Simulation summary

1. layered hexagonal (held flat) AlN with Sr on 4.17% of the cation sites and Si on 4.17% of the cation sites, stress-free, one quasi-random Al44Sr2Si2N48 cell: DFT-LDA (remark: not checked against measurements) a 3.307 Å, cell parameter c 4.166 Å
2. β-Si3N4(0001) surface terminated with 6.0 NH2 and 6.0 NH per nm², band of the rock of NH2 bonded to Si (the higher in wavenumber of 2 such; 2 modes per cell) at the reacting site after the step N-H* + MoCl5 → N-MoCl4* + HCl, 1.5 nm² cell: rev-vdW-DF2 (remark: such values missed their lab check in r2SCAN+rVV10; other bonds also changed, which the equation doesn't show; the product may have lower forms) mean harmonic wavenumber weighted by IR intensity 888 cm^-1
3. bare TiN(100), ordered monolayer of C6H6O (R-OH → RO* + ½ H2, R = phenyl), 3.2 molecules per nm², 2 per cell: rev-vdW-DF2 (remark: this kind of calculation missed its lab check; such tilts were far too large; a ring has leant over, and binds through its carbons) average inclination of the tails to the substrate normal 65 deg
4. hafnon (HfSiO4), lanthanum–phosphorus complex (La_Hf–P_Si), charge -2: r²SCAN (remark: such values missed their lab check, which had only other elements) initial-state Hf 4f core-level binding energy shift relative to the pristine crystal for an atom 3.7 Å from the defect center -0.99 eV, initial-state Hf 4f core-level binding energy shift relative to the pristine crystal for an atom 4.3 Å from the defect center -1.17 eV
5. anatase TiO2 (I41/amd), titanium-site vacancy (V_Ti), net spin 0 μB at charge -2 and 1 μB at charge -3, in a metastable form at charge -2: DD-r2SCAN (remark: one charge is never the lowest (negative U)) (-2/-3) charge transition level above the VBM 1.52 eV, (-2/-3) charge transition level below the CBM 2.45 eV
6. antipolar o-HfO2 (Pbca) with 6.25% In cation substitution compensated by 1.56% vacancies on the O sublattice, clamped to the polar phase's (111) plane at -2% biaxial strain, in its own lowest orientation, one quasi-random Hf30In2O63 cell: r2SCAN+rVV10 effective CN of In 6.3, average bond length of In 2.162 Å, effective CN of Hf 6.7, average bond length of Hf 2.115 Å, effective CN of O 3.4, average bond length of O 2.116 Å
7. non-crystalline InGaZnO4, O atom (bonded to 1 In, 1 Ga and 2 Zn; 3.70 Å from the defect) at an O vacancy with one H 4.0 Å away (charge -1; as H on metal; the missing O was bonded to 1 In, 1 Ga and 1 Zn; the metals nearest to the vacant site are Ga at 1.4 Å, In at 1.7 Å, Zn at 2.2 Å, Zn at 3.3 Å and In at 3.5 Å): HSE06 on r2SCAN geometries (remark: such values missed their lab check; a learned potential made the glass; metals trap two of the electrons, and in HSE06 such forms are almost never as stable as charge +1) ¹⁷O quadrupolar coupling constant C_Q -2.42 MHz
8. amorphous HfO2 film on amorphous InGaZn4O7, O atom (bonded to 1 Zn at 1.97 Å and 2 Hf at 2.00 to 2.18 Å; 3.5 Å from the defect's centre; 1.2 Å into the amorphous HfO2 from the interface) at an O vacancy (charge 0; 2.0 Å into the amorphous InGaZn4O7 from the interface) in a stack: r2SCAN ΔSCF on HSE06 geometries (remark: atoms' shifts narrowly missed their lab check; one small model of the interface; includes a wider rearrangement of the stack; atoms move off their sites) O 1s core-level shift relative to the same atom in the defect-free structure 0.78 eV
9. beta-Ga2O3 (C2/m), Re on Ga's site, on the Ga site with 6 O neighbours at a mean 2.00 Å, net spin 2 μB at charge +2 and 3 μB at charge +1: HISS (remark: the carrier changes its orbital on the way; the host also self-traps holes; such barriers missed their lab check, and real ones can be far lower) Marcus barrier for hole capture in charge state +1 0.27 eV
10. MgO (Fm-3m), titanium–vacancy complex (Ti_Mg–V_O), charge -1, spin 3/2, about C4v symmetry, nucleus: O with 6 Mg at 2.06 to 2.15 Å, 3.57 Å from the atom with the most spin, mean of 4 alike: PBEsol on HSE06 geometries (remark: not a gapped ground state in this method) ¹⁷O isotropic hyperfine coupling constant -8.26 MHz, uniaxial hyperfine constant b of the oxygen-17 nucleus (A∥ = a + 2b) -1.03 MHz, ¹⁷O nuclear quadrupole coupling e²Qq/h 0.20 MHz, Voronoi spin population of the atom 0.022 electrons
11. CrSi2 (P6222), C40 structure, in shear on (11-21) along [1-100], other stresses relaxed: GGA-PBEsol (remark: the same calculation in r2SCAN missed its lab check) ideal shear strength τ_max (first peak of true stress vs. strain) 24.4 GPa
12. wurtzite AlN, sulfur atom occupying a nitrogen lattice site (S_N), charge 0, spin 1/2, about Cs symmetry, nucleus: N with 4 Al at 1.86 to 1.90 Å, 1.88 Å from the atom with the most spin, mean of 2 alike: PBEsol on HSE06 geometries isotropic hyperfine parameter A_iso of ¹⁴N 36.0 MHz, ¹⁴N anisotropic hyperfine constant b (A∥ = a + 2b) 1.72 MHz, ¹⁴N nuclear quadrupole coupling constant -0.52 MHz, Voronoi spin population of the atom 0.050 electrons
13. hydroxylated monoclinic HfO2(-111) surface with terminal and bridging OH densities of 2.3 and 2.3 nm⁻², respectively, reaction O-Ta(NMe2)4* + H2O → O-Ta(NMe2)3(OH)* + HNMe2 (co-reactant's ligand exchange; following O-H* + Ta(NMe2)5 → O-Ta(NMe2)4* + HNMe2; the grafted Ta is bonded to one O and one OH of the surface), 1.31 nm² cell: HSE06-D3(BJ)//r2SCAN+rVV10 (remark: not checked against measurements; includes a rearrangement after desorption) desorption energy of the gas-phase product -0.89 eV
14. a shorted capacitor of polar (Pca21) Hf0.5Zr0.5O2 (001) between Ti-ended TiN(111) electrodes, 8 cation planes thick, ordered alloy, rock-salt TiN strained to fit the film, abrupt single-domain model, polarization counted from cubic fluorite, with La in place of all the outermost cations and 1/2 O removed for each outermost cation at its top interface, polarized toward the top interface: r2SCAN+rVV10 (remark: not checked against measurements; sensitive to spin; the reference film became distorted at an interface) n-type Schottky barrier shift at the top interface with respect to the stoichiometric case 0.58 eV
15. alpha-Al2O3 (R-3c), Y on Al's site next to interstitial H, charge 0, spin 1/2, about C1 symmetry, nucleus: O with 4 Al at 1.87 to 2.01 Å and 1 H at 2.01 Å, 2.01 Å from the atom with the most spin: HSE (remark: this charge is never the stable one) l = 1 component of the spin population in the atom's PAW sphere 0.045 electrons
16. In-Ga-Zn oxide (amorphous, 3:2:1 metal atomic ratio), Ga atom (bonded to 4 O; to 5 O without the defect; 3.68 Å from the defect) at an O vacancy (charge 0; the missing O was bonded to 1 In, 1 Ga and 1 Zn; nearest metals Zn at 1.6 Å, Ga at 1.6 Å, In at 2.2 Å, Ga at 3.2 Å and Ga at 3.7 Å): r²SCAN (remark: not checked against measurements; a learned potential made the glass; with the core hole its sign may differ) initial-state gallium 1s core-electron binding energy minus its mean value in the film without defects 0.02 eV, change in the atom's initial-state Ga 1s binding energy on introducing the defect -0.05 eV
17. monoclinic ZrO2 (P21/c), As on O's site, on the O site with 3 Zr neighbours at a mean 2.09 Å, net spin 0 μB at charge +1 and 1 μB at charge 0, in a metastable form at charge +1: r²SCAN (remark: it has rearranged away from the named sites; a lower electronic state was found; one charge is never the lowest (negative U); the carrier changes its orbital on the way; such barriers missed their lab check, and real ones can be far lower) Marcus barrier for electron capture in charge state +1 0.00 eV
18. zinc blende ZnTe, silver interstitial (Ag_i), in the growth that favours it most, with chemical potentials relative to the elements of 0 eV for Ag: r2SCAN+rVV10 with HSE06 band edges (remark: a lower state may be missing; the guest may have taken a host atom's site; not checked against measurements) formation energy in the -1 charge state with the Fermi level at the valence band maximum 4.14 eV
19. In-Ga-Zn oxide (amorphous, 4:2:3 metal atomic ratio), O atom (bonded to 2 In, 1 Ga and 1 Zn; 3.13 Å from the defect) at an O vacancy holding one H (charge -1; as H on metal; the missing O was bonded to 1 In, 1 Ga and 1 Zn; nearest metals Ga at 1.8 Å, Zn at 2.5 Å, In at 2.6 Å, Zn at 3.0 Å and In at 3.5 Å): LAK on r2SCAN geometries (remark: such values missed their lab check; a learned potential made the glass; it may ionize in a larger cell; metals trap two of the electrons, and in HSE06 such forms are almost never as stable as charge +1) ¹⁷O quadrupolar coupling constant C_Q -2.40 MHz
20. ZrHfO4 (Pc), scandium–tungsten complex (Sc_Hf–W_Hf), polar orthorhombic phase, Hf and Zr in alternate (001) planes, charge 0, spin 1/2, about C1 symmetry, nucleus: O with 1 W at 2.06 Å, 2 Zr at 2.17 to 2.30 Å and 1 Hf at 2.28 Å, 2.06 Å from the atom with the most spin: DD-PBE0 on HSE06 geometries ¹⁷O isotropic hyperfine coupling constant 0.44 MHz, uniaxial hyperfine constant b of the oxygen-17 nucleus (A∥ = a + 2b) -4.89 MHz, ¹⁷O nuclear quadrupole coupling e²Qq/h -2.09 MHz, Voronoi spin population of the atom 0.039 electrons
21. zinc blende SiGe (F-43m), tantalum atom occupying a silicon lattice site (Ta_Si), an ordered alloy, charge 0, spin 1/2, about D2d symmetry, nucleus: Si with 4 Ge at 2.39 to 2.40 Å, 7.87 Å from the atom with the most spin, mean of 8 alike: DD-PBE0 on HSE06 geometries Voronoi spin population of the atom 0.001 electrons
22. tetragonal TiSrO3, iridium atom occupying a titanium lattice site (Ir_Ti), net spin 2 μB at charge +1 and 1 μB at charge 0: DD-r2SCAN + one-dimensional multiphonon theory with HSE06 coupling (remark: the carrier changes its orbital on the way; depends on the cell's size; may include a distortion of the host itself; from an extrapolated curve; other routes probably dominate; such values missed their lab check badly, and real capture can be far faster) direct non-radiative multiphonon capture cross-section for electrons at 300 K, defect initially in charge state +1 8.4e-18 cm²
23. amorphous In-Ga oxide (In:Ga = 1:2), Ga atom (bonded to 4 O at 1.77 to 1.93 Å), defect-free, quenched sample 7: r2SCAN with semicore states (remark: such values missed their lab check; a learned potential made the glass) nuclear quadrupole coupling constant C_Q of ⁷¹Ga -24.1 MHz
24. NH2-functionalized (101) face of α-cristobalite SiO2 (4.9 groups/nm²), band of the symmetric N-H stretch of weakly hydrogen-bonded NH2 bonded to Si (2 modes per cell) at the reacting site after the step N-H* + HfCl4 → N-HfCl3* + HCl, 1.6 nm² cell: rev-vdW-DF2 (remark: such values missed their lab check in r2SCAN+rVV10; one of several forms of this termination; the product may have lower forms) mean harmonic wavenumber weighted by IR intensity 3354 cm^-1
25. Ru(0001)-(2×2) with 0.25 ML of O in hcp sites, O atom (bonded to C and Si) of intact adsorbed Si(nPr)(OMe)3, coverage 0.57 per nm²: PBEsol ΔSCF on r2SCAN+rVV10 geometries (remark: its lab check passed, but had no case like this) O 1s BE (vs. EF, one-point calibration to experiment) 532.67 eV
26. amorphous In-Zn oxide (In:Zn = 1:2), O atom (bonded to 1 In and 3 Zn; 3.62 Å from the defect) at an O vacancy (charge 0; the missing O was bonded to 3 In and 2 Zn; nearest metals Zn at 1.6 Å, In at 1.9 Å, In at 2.4 Å, Zn at 2.4 Å and In at 2.7 Å): r²SCAN (remark: such values missed their lab check; a learned potential made the glass; includes a lasting rearrangement of the glass) ¹⁷O quadrupolar coupling constant C_Q 3.37 MHz, electric-field-gradient (EFG) asymmetry η 0.80
27. isolated Au adatom on strained Rh(111) (in-plane εxx = εyy = −1.5%): transition-state theory on PBEsol (remark: not checked against measurements) rate constant k_hop(25 °C) per path, easiest direction 7.1e+09 s⁻¹, rate constant k_hop(100 °C) per path, easiest direction 2e+10 s⁻¹
28. protonolysis reaction Al(C2H5)(NH2)2(g) + NH3(g) → Al(NH2)3(g) + C2H6(g): transition-state theory with Eckart tunneling on ωB97M-V//ωB97X-D3(BJ) (remark: this method missed its lab check on rates) log₁₀ of the second-order rate constant (cm³ molecule⁻¹ s⁻¹) in the infinite-pressure limit at 100 °C -19.4, log₁₀ of the second-order rate constant (cm³ molecule⁻¹ s⁻¹) in the infinite-pressure limit at 200 °C -18.2, log₁₀ of the second-order rate constant (cm³ molecule⁻¹ s⁻¹) in the infinite-pressure limit at 300 °C -17.3, log₁₀ of the second-order rate constant (cm³ molecule⁻¹ s⁻¹) in the infinite-pressure limit at 400 °C -16.6
29. a single Mn adatom at an A step (with a square microfacet) of Re(0001): transition-state theory on RPBE with r2SCAN+rVV10's prefactor (remark: the same calculation in r2SCAN+rVV10 missed its lab check on barriers; functionals disagree on its spin) hop frequency per pathway for crossing the descending step at 25 °C 8.4e+06 s⁻¹, hop frequency per pathway for crossing the descending step at 100 °C 9.2e+07 s⁻¹, hop frequency per pathway for crossing the descending step at 250 °C 1.4e+09 s⁻¹, hop frequency per pathway for crossing the descending step at 400 °C 6.4e+09 s⁻¹
30. antipolar o-Hf0.5Zr0.5O2 (Pbca) with 12.5% Y cation substitution compensated by 3.12% vacancies on the O sublattice, clamped to the polar phase's (111) plane at -2% biaxial strain, in its own lowest orientation, one quasi-random Hf14Zr14Y4O62 cell: r2SCAN+rVV10 (remark: not checked against measurements) pseudocubic short-axis length 5.053 Å, intermediate pseudocubic lattice parameter 5.098 Å, long-axis lattice parameter of the pseudocubic cell 5.192 Å
31. the reaction CH3C(O)CC(CH3)O* → CH3CCC(CH3)O* + O* on Co/Si-terminated CoSi2(110): rev-vdW-DF2 (remark: this method missed its lab check; the surface itself rearranges) intrinsic activation energy of the surface step, from the adsorbed reactant 0.58 eV
32. (100)-oriented CoO with a clean surface, reaction Co* + 2 HCl(g) + NH3(g) → Co vacancy holding 2 H + CoCl2(NH3)(g) at a top Co atom (originally bonded to 5 O), 1.42 nm² cell: rev-vdW-DF2//r2SCAN+rVV10 (remark: not checked against measurements; a structure isn't fully relaxed; its electronic state is in doubt) energy of the overall reaction per atom removed -1.68 eV